First-principles data

## Zr₂Fe₃Co in R3̄m
DFT (r2SCAN) results
magnetic moment: 1.2 μ_B/atom